Computed values

amorphous SiO2 (1.4 free OH nm⁻²), one impact of a neutral 50 eV Ar atom, incident at 30° from the normal, on a line that passes 1.84 Å from O 1.0 Å below the top and 1.53 Å from O 2.8 Å below the top, slab at 0 K, depths below the host's highest atom, negative above it; r2SCAN molecular dynamics (remark: one trajectory, not a mean; a learned potential made the glass); PE gain (t = 0.8 fs) -0.01 eV; PE gain (t = 5 fs) 0.08 eV; PE gain (t = 9.2 fs) 0.61 eV; PE gain (t = 13.4 fs) 1.96 eV; PE gain (t = 17.7 fs) 2.65 eV; PE gain (t = 22.1 fs) 2.11 eV
fluorinated monoclinic HfO2(-111), with 18.3 F per nm², one impact of a neutral 15 eV Ar atom, incident along the normal, aimed at a point 0.1 Å from the middle of the widest gap between the top atoms, on a line that passes 1.73 Å from F 1.0 Å above the top and 1.85 Å from F 0.3 Å above the top, slab at 0 K, depths below the host's highest atom, negative above it; r2SCAN molecular dynamics (remark: the total energy wasn't well conserved; one trajectory, not a mean); PE gain (t = 51.5 fs) 4.73 eV; PE gain (t = 64.5 fs) 4.65 eV; PE gain (t = 77.5 fs) 5.81 eV; PE gain (t = 90.4 fs) 5.53 eV; PE gain (t = 103.3 fs) 6.23 eV; PE gain (t = 144.5 fs) 4.78 eV
clean Pt(111) surface, one impact of a neutral 6.8 eV Xe atom, 45° off-normal incidence, aimed along a line 0.94 Å from one top-layer Pt atom and 1.90 Å from another, substrate temperature 0 K, depths relative to the highest substrate atom, negative above it; r2SCAN molecular dynamics (remark: one trajectory, not a mean); PE gain (t = 108.8 fs) 1.75 eV; PE gain (t = 134.4 fs) 1.96 eV; PE gain (t = 189 fs) 1.71 eV; PE gain (t = 241.5 fs) 1.57 eV; PE gain (t = 293.5 fs) 1.37 eV; PE gain (t = 345.8 fs) 0.79 eV
bare (100) face of Si0.5Ge0.5 reconstructed into a p(2×2) pattern of tilted dimers, one impact of a neutral 25 eV Ar atom, incidence along the surface normal, impact parameter 0.68 Å with respect to Ge at 4.4 Å depth and 1.25 Å with respect to Si at 5.8 Å depth, surface temperature 0 K, depth counted downward from the top host atom; r2SCAN molecular dynamics (remark: one trajectory, not a mean); PE gain (t = 1.2 fs) -0.04 eV; PE gain (t = 7.1 fs) 0.01 eV; PE gain (t = 13 fs) 0.29 eV; PE gain (t = 19 fs) 1.13 eV; PE gain (t = 25.1 fs) 2.71 eV; PE gain (t = 31.5 fs) 4.25 eV
bare Mo(110), one impact of a neutral 25 eV Ar atom, incident along the normal, on a line that passes 0.87 Å from Mo at the top and 0.84 Å from Mo 2.1 Å below the top, slab at 0 K, depths below the host's highest atom, negative above it; r2SCAN molecular dynamics (remark: one trajectory, not a mean); PE gain (t = 1.2 fs) -0.03 eV; PE gain (t = 7.1 fs) -0.01 eV; PE gain (t = 13 fs) 0.18 eV; PE gain (t = 19 fs) 1.19 eV; PE gain (t = 25.3 fs) 7.80 eV; PE gain (t = 30 fs) 14.71 eV
graphite(0001) surface, one impact of a neutral 48 eV Ar atom, projectile launched perpendicular to the surface, aimed to miss one top-layer carbon atom by 0.08 Å and another by 1.36 Å, 0 K target, depths taken from the highest host atom, negative above it; r2SCAN molecular dynamics (remark: one trajectory, not a mean); PE gain (t = 38.5 fs) 36.20 eV; PE gain (t = 80.7 fs) 27.02 eV; PE gain (t = 93.7 fs) 25.62 eV; PE gain (t = 105.2 fs) 23.52 eV; PE gain (t = 125.3 fs) 21.43 eV; PE gain (t = 135.3 fs) 17.22 eV
clean (100) surface of silicon with buckled dimers in a p(2×2) arrangement, one impact of a neutral 15 eV Ar atom, normal incidence, impact parameters 1.79 Å to top-layer Si and 0.84 Å to Si at depth 1.4 Å, slab at 0 K, depth measured from the topmost host atom, positive inward; r2SCAN molecular dynamics (remark: one trajectory, not a mean); PE gain (t = 44.7 fs) 5.70 eV; PE gain (t = 53.8 fs) 5.91 eV; PE gain (t = 84.1 fs) 7.99 eV; PE gain (t = 108.1 fs) 8.88 eV; PE gain (t = 126.1 fs) 8.34 eV; PE gain (t = 162.1 fs) 8.00 eV
initially bare TiN(100), then modified (N replaced by 2 O: 5.6 per nm²), recoil ejection of O from the surface, kick along the outward normal to the O atom, which has 2 O-Ti bonds to the surface and lies 0.02 Å below the highest atom, 0.71 nm² cell at 0 K, one trajectory after a recoil of 11.93 eV; r2SCAN molecular dynamics; PE gain (t = 4.6 fs) 1.62 eV; PE gain (t = 9.68 fs) 3.68 eV; PE gain (t = 14.42 fs) 4.89 eV; PE gain (t = 20.62 fs) 5.80 eV; PE gain (t = 27.34 fs) 6.47 eV; PE gain (t = 34.65 fs) 7.00 eV
single-layer MoS2, one impact of a neutral 75 eV Ar atom, θ_i = 0° from the normal, aim point 0.1 Å off the center of the widest top-layer gap, impact parameter b = 1.73 Å (top S) and 1.87 Å (top S), T_slab = 0 K, depth = 0 at the topmost host atom, positive downward; r2SCAN molecular dynamics (remark: one trajectory, not a mean); PE gain (t = 354.3 fs) 13.68 eV
bare W(110), one impact of a neutral 15 eV Ar atom, incident along the normal, aimed at a point 0.1 Å from the highest W atom, on a line that passes 0.10 Å from W at the top and 1.48 Å from W 2.1 Å below the top, slab at 0 K, depths below the host's highest atom, negative above it; r2SCAN molecular dynamics (remark: one trajectory, not a mean); PE gain (t = 51 fs) 1.86 eV; PE gain (t = 61.7 fs) 3.00 eV; PE gain (t = 72.2 fs) 4.25 eV; PE gain (t = 115.2 fs) 4.94 eV; PE gain (t = 157.2 fs) 4.33 eV
rearranged form of amorphous Si3N4 with NH2 and NH, one impact of a neutral 5 eV H atom, incident along the normal, on a line that passes 1.12 Å from N 4.2 Å below the top and 0.41 Å from Si 5.2 Å below the top, slab at 0 K, depths below the host's highest atom, negative above it; r2SCAN molecular dynamics (remark: the total energy wasn't well conserved; one trajectory, not a mean; a learned potential made the glass); PE gain (t = 0.3 fs) -0.02 eV; PE gain (t = 2.3 fs) -0.03 eV; PE gain (t = 4.4 fs) -0.03 eV; PE gain (t = 6.4 fs) -0.04 eV; PE gain (t = 8.4 fs) -0.05 eV; PE gain (t = 10.4 fs) -0.06 eV
bare α-Al2O3(0001), recoil ejection of Al from the surface, kick 25° from the outward normal at a random open azimuth to the Al atom, which has 3 Al-O bonds to the surface and is outermost, 1.37 nm² cell at 0 K, one trajectory after a recoil of 18.42 eV; r2SCAN molecular dynamics; PE gain (t = 52.48 fs) 13.86 eV; PE gain (t = 64.92 fs) 14.38 eV
bare Cu(111), one impact of a neutral 15 eV Ar atom, incident along the normal, aimed at a point 0.1 Å from the middle of the widest gap between the top atoms, on a line that passes 1.36 Å from Cu at the top and 1.47 Å from Cu at the top, slab at 0 K, depths below the host's highest atom, negative above it; r2SCAN molecular dynamics (remark: one trajectory, not a mean); PE gain (t = 65.5 fs) 8.40 eV; PE gain (t = 88.9 fs) 6.34 eV; PE gain (t = 110.4 fs) 7.98 eV; PE gain (t = 130.5 fs) 8.29 eV; PE gain (t = 150.5 fs) 7.92 eV; PE gain (t = 193.5 fs) 4.18 eV
Ge(100)-(2×1), with one Cl on each dimer atom, recoil ejection of Cl from the surface, kick along the outward normal to the Cl atom, which has 1 Cl-Ge bond to the surface and is outermost, 1.28 nm² cell at 0 K, one trajectory after a recoil of 4.043 eV; r2SCAN molecular dynamics; PE gain (t = 13.19 fs) 1.03 eV; PE gain (t = 25.24 fs) 1.93 eV; PE gain (t = 43.66 fs) 2.72 eV; PE gain (t = 68.14 fs) 3.19 eV; PE gain (t = 99.4 fs) 3.44 eV
bare Ru(0001), one impact of a neutral 25 eV Ar atom, incident along the normal, aimed at a point 0.1 Å from the middle of the widest gap between the top atoms, on a line that passes 1.46 Å from Ru at the top and 1.58 Å from Ru at the top, slab at 0 K, depths below the host's highest atom, negative above it; r2SCAN molecular dynamics (remark: one trajectory, not a mean); PE gain (t = 177.2 fs) 13.60 eV
hydroxylated monoclinic ZrO2(-111), with 4.5 bridging OH per nm², recoil ejection of OH from the surface, recoil: 6.595 eV to whole OH, direction: outward normal, O-Zr bonds to surface: 2, depth of group's O below highest atom: 0.39 Å, cell: 1.33 nm², temperature: 0 K, one trajectory; r2SCAN molecular dynamics (remark: the fragment may still share charge with the slab where its flight was stopped); PE gain (t = 6.37 fs) 0.89 eV; PE gain (t = 13.41 fs) 2.19 eV; PE gain (t = 20.04 fs) 3.02 eV; PE gain (t = 28.89 fs) 3.76 eV; PE gain (t = 39.39 fs) 4.23 eV; PE gain (t = 49.89 fs) 4.47 eV